low quartz (O2Si), complex of substitutional B on the Si site and substitutional As on the Si site, charge 0, atom: As with 4 O at 1.64 to 1.71 Å, part of the defect by HSE06 ΔSCF on r2SCAN geometries (remark: such values missed their lab check) -> As 3d BE shift referenced to the arsenic-on-silicon defect with charge +1 -1.54 eV
rearranged form of bare monoclinic HfO2(001), recoil ejection of O from the surface, kick along the outward normal to the O atom, which has 2 O-Hf bonds to the surface and is outermost, 1.06 nm² cell at 0 K, one trajectory after a recoil of 10.43 eV by r2SCAN molecular dynamics -> height of the O atom above its initial position at 4.94 fs 0.54 Å, height of the O atom above its initial position at 10.77 fs 1.07 Å, height of the O atom above its initial position at 17.06 fs 1.50 Å, height of the O atom above its initial position at 26.51 fs 2.03 Å, height of the O atom above its initial position at 38.19 fs 2.55 Å, height of the O atom above its initial position at 52.41 fs 3.06 Å
t-phase (P42/nmc) Hf0.5Zr0.5O2 with Gd and Ge dopants on 6.25% and 3.12% of the cation sites and compensating vacancies on 1.56% of the O sublattice, unstressed, disorder represented by a single Zr15Hf14Gd2GeO63 quasirandom cell by DFT (PBEsol) (remark: the same calculation in r2SCAN+rVV10 missed its lab check) -> energy referenced to the polar Pca21 structure -12.1 meV per formula unit
adsorbed Ru atom on C-covered Ru(0001) (C coverage 3.9 nm⁻²), A = 1.02 nm² by rev-vdW-DF2 (remark: the search may have missed a lower arrangement of the layer) -> minimum Ru(ads)-Ru(surf) bond distance 2.47 Å
NTi [Fm-3m, no. 225], substitutional Mn on the Ti site by PBEsol on r2SCAN geometries -> atomic magnetic moment of manganese 3.17 μB
clean monoclinic ZrO2(-111) surface after O-to-S exchange at 10.5 sites per nm², reaction O(surface) + 1/2 S2(g) → S(surface) + 1/2 O2(g), cell area 1.33 nm² by HSE06//r2SCAN+rVV10 (remark: not checked against measurements; a rebuilt layer, which a real surface needn't reach) -> mean reaction energy between zero coverage and this coverage 2.10 eV
bare Mo(110), Cl atom (bonded to Al, and to Mo of the surface) of intact adsorbed AlMe2Cl, coverage 0.89 per nm² by PBEsol ΔSCF on r2SCAN+rVV10 geometries (remark: not checked against measurements; at best metastable, as a reacted form is lower) -> core-level Cl 2p3/2 binding-energy shift (relative to Cl bonded to Al in gaseous AlMe2Cl, after adding the adsorbate-free surface's work function) -1.61 eV
the aqueous cleavage of the Si-N bond of Si(OSiH3)2(NH2)-NHSiH3 (a cluster model of silicon oxynitride) by water (helped by H3PO4), 3 further explicit waters, etchant at 1 mol/L, associative path by ωB97M-V/C-PCM//B3LYP-D4 (remark: this method missed its lab check) -> relative Gibbs energy of the pre-reactive complex (25 °C, separated reactants as zero) 16.4 kJ mol⁻¹, free energy of the Si–O bond-forming transition state TS1 relative to the isolated reactants at 25 °C 27.1 kJ mol⁻¹, free energy of intermediate 1 (adduct) at 25 °C with respect to the separated reactants -17.4 kJ mol⁻¹, ΔG of TS2 vs. separated reactants (H transfer, 25 °C) 35.4 kJ mol⁻¹, Gibbs free energy change from the separated reactants to the second intermediate, an adduct, at 25 °C -7.2 kJ mol⁻¹, free-energy change at 25 °C on going from the isolated reactants to the third transition state (formation of the Si-O bond) 15.1 kJ mol⁻¹
clean Ir(111) surface, Ti atom (bonded to 4 N, and to Ir of the surface) of intact adsorbed Ti(NMe2)4, surface coverage 0.98 nm⁻² by PBEsol ΔSCF on r2SCAN+rVV10 geometries (remark: not checked against measurements; less sure for a transition metal in a compound) -> core-level Ti 2p3/2 binding-energy shift (relative to Ti bonded to 4 N in gaseous Ti(NMe2)4, after adding the adsorbate-free surface's work function) 0.38 eV
gaseous 1,3-diisopropyltriazene (Htriaz), N atom (bonded to N and C), molecule in isolation by HSE06 ΔSCF on r2SCAN+rVV10 geometries -> nitrogen 1s ionisation energy referred to the vacuum level and calibrated against one measured line 404.48 eV, N 1s XPS peak shift in binding energy, referenced to N with 3 bonded H neighbours in NH3 vapour -1.04 eV
AlBrCl3(ads) → AlCl3(ads) + Br(ads) on Al3Sc(111) with mixed Al/Sc termination by rev-vdW-DF2 (remark: this method puts whole depositions too far uphill) -> reaction energy at infinite separation of the adsorbed species -0.69 eV
reduced-density amorphous InGaZnO4 (ρ = 5.53 g cm⁻³), O atom (bonded to 1 In and 2 Ga at 1.83 to 2.14 Å), quenched sample no. 5, free of defects by r2SCAN meta-GGA (remark: such values missed their lab check; a learned potential made the glass) -> ¹⁷O QCC (C_Q) 5.32 MHz, η (EFG) 0.69
Ag_3 on clean Si(100)-p(2×2) with buckled dimers, unreacted on the surface by r2SCAN+rVV10 (remark: this method missed its lab check; may include a change of the surface itself; the heaped form may be barely stable, or a saddle) -> energy of the heaped or upright form less the flat-lying form 1.67 eV
parallel bilayer of WSi2N4 on MoSi2N4 in AbBcBbA BcCaCcB stacking, stacking written from the bottom layer up, anion sites capitalized, lattice mismatch fully accommodated by strain by rev-vdW-DF2 (remark: not checked against measurements) -> valence band edge referenced to the upper vacuum level -5.345 eV, energy of the conduction band bottom with the top-side vacuum level set to zero -3.704 eV
H_i defect in amorphous In-Zn oxide, cation ratio In:Zn = 2:1, S8 (168-atom structural model) by r2SCAN + transition-state theory (remark: a learned potential made the glass; not checked against measurements) -> ratio of proton to deuteron diffusivity at 100 °C 1.5, ratio of proton to deuteron diffusivity at 200 °C 1.4, ratio of proton to deuteron diffusivity at 300 °C 1.3, ratio of proton to deuteron diffusivity at 400 °C 1.3
cubic InP [F-43m, no. 216], substitutional Nb on the In site, N_defect = 1e20 cm^-3, charge state +2, free-carrier scattering omitted by r2SCAN + T-matrix and Boltzmann transport (remark: this method missed its lab check on dopants that give free carriers) -> LTC at room temperature with the defect modelled solely by its mass difference ΔM 56.8 W/(m·K)
a-In-Ga-O (cation ratio In:Ga = 1:1), Ga atom (bonded to 4 O; 3.36 Å from the defect) at an O vacancy (charge +2; the missing O was bonded to 2 In and 1 Ga; nearest metals In at 2.2 Å, In at 2.4 Å, Ga at 2.8 Å, Ga at 3.1 Å and Ga at 3.4 Å) by r2SCAN meta-GGA (remark: such values missed their lab check; a learned potential made the glass; includes a lasting rearrangement of the glass) -> ⁷¹Ga quadrupole coupling C_Q (eQV_zz/h) 20.0 MHz, η (EFG) 0.42
titanium–chromium neutral-atom pair in isolation, energetically lowest electronic state obtained by scalar-relativistic r2SCAN -> E(HOMO) at a distance of 1.8 Å -3.65 eV
the gas-phase reaction [NiCl2]2 → 2 NiCl2 by ωB97M(2)//PBE0-D3(BJ) (remark: not checked against measurements; a ground state's spin is unsure) -> dissociation enthalpy at 298 K 130.5 kJ mol⁻¹
gas-phase reaction SiMe(OMe)3 + HF → SiF(OMe)3 + CH4 by ωB97M-V//PBE0-D3(BJ) -> ΔH_rxn at 298 K -149.5 kJ mol⁻¹, reaction free energy at 298 K and 1 bar -145 kJ mol⁻¹, reaction free energy at 500 K and 1 bar -142 kJ mol⁻¹, reaction free energy at 700 K and 1 bar -138 kJ mol⁻¹
gaseous CoOCl⁻, quartet, anion of: chlorooxocobalt by ωB97X-D3(BJ) -> net Hirshfeld charge on the Co atom 0.02 e, net Hirshfeld charge on the O atom -0.58 e, net Hirshfeld charge on the Cl atom -0.44 e, Hirshfeld ρ_s(Co) 2.40, Hirshfeld ρ_s(O) 0.54, Hirshfeld ρ_s(Cl) 0.06
CSi [P63mc, no. 186], substitutional Hf on the Si site at the (3,1) single Shockley stacking fault on the (0001) plane, 4H, Zhdanov notation read toward the Si face, charge state 0, relative to the same defect on the bulk cubic site by PBEsol on rescaled r2SCAN geometries (VASP) (remark: not checked against measurements) -> site energy at 0.9 Å from the fault center toward the anion face (cubic stacking) 0.173 eV, site energy at 1.6 Å from the fault center toward the cation face (hexagonal stacking) 0.172 eV, site energy at 4.1 Å from the fault center toward the cation face (hexagonal stacking) 0.001 eV
I in place of one Si atom in the top plane of the Ru/Si-terminated CsCl-type RuSi(110) surface, iodine relaxes away from the ideal site by BEEF-vdW on rescaled rev-vdW-DF2 geometries (remark: the same calculation in rev-vdW-DF2 missed its lab check on pure metals) -> I-for-Si substitutional energy with μ(I) = E(HI, gas) − ½E(H2, gas) and μ(Si) = E(solid Si) per atom -0.02 eV, E_segr from a like site at 4.2 Å depth to this site (negative if exothermic) -5.31 eV
amorphous Si3N4 with 4.3 NH2 and 4.3 NH per nm², reaction [C5HF6O2]* + Ru(EtCp)2 → EtCp* + [C5HF6O2]Ru(EtCp) (Ru(EtCp)2 = bis(ethylcyclopentadienyl)ruthenium) at a full inhibitor layer of hexafluoroacetylacetone (enol) (bound by Hhfac + NH2* → C5HO2F6* + NH3; 1.7 per nm²), less one molecule per cell,, 1.16 nm² cell, gas at 10 Pa by transition-state theory on r2SCAN+rVV10 (remark: not checked against measurements; from a constrained structure, not a true saddle; its edge-sharing tetrahedra may be unusually reactive; one patch of a glass that a learned potential made; the final products' energy is unknown; the slab has a lower form; with estimated vibrations) -> log10 of the site-normalised net rate (s⁻¹) at 150 °C, parallel reactions not considered -56.8, log10 of the site-normalised net rate (s⁻¹) at 250 °C, parallel reactions not considered -46.2, log10 of the site-normalised net rate (s⁻¹) at 350 °C, parallel reactions not considered -39.0